First-principles data

Sn₂Ti (space group Fddd)
functional: r²SCAN
density of electronic states g(E) within roughly 0.2 eV on either side of the Fermi level: 0.401 states/eV per atom
free-carrier plasma energy averaged over all directions: 4.111 eV
product of resistivity and electron mean free path, averaged over directions: 18.16 10⁻¹⁶ Ω m²

IrPt₃ (space group Pmmm)
functional: OFR2
density of electronic states g(E) within roughly 0.2 eV on either side of the Fermi level: 1.577 states/eV per atom
mean carrier speed at the Fermi energy: 3.159 10⁵ m/s

B19 MoRh
functional: WC
density of electronic states g(E) within roughly 0.2 eV on either side of the Fermi level: 0.790 states/eV per atom
mean carrier speed at the Fermi energy: 5.139 10⁵ m/s

Rh5Cu (space group P4/mmm), at 8 GPa
functional: r²SCAN
density of electronic states g(E) within roughly 0.2 eV on either side of the Fermi level: 1.208 states/eV per atom